1. Sc2LaCu in P4mm: LDA (remark: doubtful) atomic volume 22.2 Å^3/atom
2. rhombohedral ordered Hg0.5Zn0.5Se in R3m, No. 160: GGA-PBEsol min. optical phonon freq. at Γ (imag. as negative) 19.62 1/cm
3. tetragonal Sc3TiIr4 in P4/mmm, No. 123: r²SCAN atomic volume 16.2 Å^3/atom
4. 1T-HfS2 in P-3m1, No. 164, pressure: 3 GPa: B3LYP computed direct band gap 3.007 eV
5. tetragonal Li2LaInO4 in I-42m, No. 121: GGA-PBEsol static εr 15.5
6. monoclinic InGa4SbP4 in Cm, No. 8: HSE atomic volume 22.9 Å^3/atom
7. thortveitite-type In2Si2O7, -0.8% uniaxial deformation along [010]: evGW0@r2SCAN computed direct band gap 5.689 eV
8. hexagonal Hf4AlC2As in P-6m2, No. 187, cell parameters taken from Hf4SnC2As: GGA-PBEsol electronic DOS in a window of about ±0.2 eV centered on the Fermi energy 0.428 states/eV per atom
9. trigonal Cd5HgS4Se2 in P3m1, No. 156: r²SCAN (remark: without LO-TO splitting) maximum zone-center phonon frequency (no LO-TO splitting) 291 1/cm
10. In2Ga2AlN5 in I-4m2: GGA-PBEsol (remark: without LO-TO splitting) maximum zone-center phonon frequency (no LO-TO splitting) 698 1/cm
11. trigonal In5AlP4Sb2 in P3m1, No. 156: r²SCAN E_f -0.30 eV per atom
12. tetragonal VIr2Zn in P4/mmm, No. 123, pressure: 8 GPa: r2SCAN+D3(BJ) electronic DOS in a window of about ±0.2 eV centered on the Fermi energy 0.698 states/eV per atom, avg. Fermi velocity vF 5.239 10⁵ m/s